DFT results

Compound  Symmetry  System  Functional  Remark  Result
B1 LaTe  -  -  PBEsol + Boltzmann transport with electron-phonon scattering  the same calculation in r2SCAN missed its lab check on Hall coefficients for a constant mean free path; without dispersion, so weakly bound layers or chains may lie too far apart  ordinary weak-field Hall coefficient at 295 K (negative if electron-like) -3.78 ×10⁻¹⁰ m³/C; phonon-limited Hall mobility at 295 K 17 cm²/(V s)
bare a-InGaZnO4 surface  -  N atom (in C9H17N2Zr; bonded to 2 C and Zr, and to Zn of the surface; one of 2 alike) of reacted ZrCp(NMe2)3 (split into C9H17N2Zr (on O and Zn) and C2H6N (on Ga)), adsorbate coverage of 0.86 per nm²  HSE06 ΔSCF on r²SCAN+rVV10 geometries  not checked against measurements; one small patch, and a learned potential made the glass; other products may be lower  core-level N 1s binding-energy shift (relative to N bonded to 2 C and Zr in gaseous ZrCp(NMe2)3) 1.88 eV
(111)-oriented Si slab terminated with one Cl per top atom and then given 7.8 F-for-Cl substitutions per nm²  -  recoil ejection of SiF from the surface, whole SiF group kicked along the outward surface normal, 3 Si–Si bonds to the surface, group's Si atom 1.61 Å below the topmost atom, 1.15 nm² cell, 0 K  r²SCAN  -  mean length of its Si-Si bonds to the surface (before the kick) 2.34 Å; Si-F bond length within the group (before the kick) 1.61 Å; total Bader charge of the group (before the kick) -0.06 e
formation of IrH(OH)Cl(CO)3 from IrCl(CO)3 and H2O by gas-phase oxidative addition  -  -  transition-state theory with Eckart tunneling on PW6B95-D3(BJ)//ωB97X-D3(BJ)  the same calculation in ωB97M-V missed its lab check on rates; may be far slower at low pressure  log10 of the rate constant in cm³ molecule⁻¹ s⁻¹ (100 °C, high-pressure limit) -39.9; log10 of the rate constant in cm³ molecule⁻¹ s⁻¹ (200 °C, high-pressure limit) -34.4; log10 of the rate constant in cm³ molecule⁻¹ s⁻¹ (300 °C, high-pressure limit) -30.7; log10 of the rate constant in cm³ molecule⁻¹ s⁻¹ (400 °C, high-pressure limit) -28.0
amorphous SiO2 surface with an OH density of 4.1 nm⁻²  -  reaction O-H* + (O)2ZrCl2* → (O)3ZrCl* + HCl (later ligand exchange; following O-H* + ZrCl4 → O-ZrCl3* + HCl and then O-H* + O-ZrCl3* → (O)2ZrCl2* + HCl; the grafted Zr is bonded to two O and one OH of the surface), 1.45 nm² simulation cell  transition-state theory on ωB97M-V//r²SCAN+rVV10 with a CCSD(T) cluster correction  r2SCAN+rVV10 missed its lab check on barriers; one patch of a glass that a learned potential made; the products lie above the transition state  log10 of the rate constant of crossing the barrier in s⁻¹ (100 °C) 2.4; log10 of the rate constant of crossing the barrier in s⁻¹ (200 °C) 4.7; log10 of the rate constant of crossing the barrier in s⁻¹ (300 °C) 6.2; log10 of the rate constant of crossing the barrier in s⁻¹ (400 °C) 7.3
hexagonal GaN  -  (Li_Ga + F_N) complex, lowest-energy configuration for each charge state  HSEsol  not checked against measurements  transition level above valence band (+1/0) 0.26 eV; pressure coefficient of the transition level's height above the valence band (+1/0) -11 meV/GPa; pressure coefficient of the transition level's depth below the conduction band (+1/0) 47 meV/GPa
breakdown of CH3OH already adsorbed on ruthenium (10-11) into CH3* and OH*  -  -  rev-vdW-DF2  this method missed its lab check  activation barrier from the adsorbed reactant 1.36 eV; energy of the transition state relative to the gas-phase reactant 0.54 eV
the gas-phase dissociative electron attachment e⁻ + SnBr3 → SnBr2 + Br⁻  -  -  B2GP-PLYP-D3(BJ)//ωB97X-D3(BJ)  not checked against measurements  thermochemical threshold energy at 0 K -1.85 eV
CoAl  Pm-3m, cubic  freestanding 1.84-nm-thick (100)-oriented thin film, 13 atomic planes, both outermost planes Al, [010] transport at 300 K, from projections onto atom-centered spheres  GGA-PBEsol  -  share of the ballistic conductance (layer 7 from the top, Al) 0.5 %
CH3N(C)CH2 adsorbed on Ni(111)  -  -  rev-vdW-DF2  this method missed its lab check  formation energy (against CH4(g), NH3(g) and H2(g)) 3.34 eV
a free-standing (011) film of 8 cation layers cut from polar orthorhombic (Pca21) ZrO2  -  polar axis c, 1×2 cell, with 3 × (OH⁻ added on the positive face and H⁺ added on the negative face) per 76 Å² cell  one-shot HSE06 on r²SCAN+rVV10 orbitals and geometries  not checked against measurements; includes the effect of the field from its faces' net charge; it may have no barrier to the lower form; rough, as the bare film leaves this phase; only metastable  energy change from the bare film (per pair of charges put on the faces, taking up H2O, negative if favorable) -0.877 eV
clean (110) facet of W  -  reaction Hf(NMe2)4 → Hf(NMe2)3* + NMe2* (Hf(NMe2)4 = tetrakis(dimethylamido)hafnium) at a full inhibitor layer of methanethiol (bound by MeSH → CH3S* + ½ H2; 8.1 per nm²), 1.48 nm² slab cell, gas phase at 10 Pa  transition-state theory on optB88-vdW//r²SCAN+rVV10  not checked against measurements; from a constrained structure, not a true saddle; the final products' energy is unknown; with estimated vibrations  log10 of the net rate per site in s⁻¹, ignoring competing reactions (150 °C) -59.9; log10 of the net rate per site in s⁻¹, ignoring competing reactions (250 °C) -49.8; log10 of the net rate per site in s⁻¹, ignoring competing reactions (350 °C) -42.9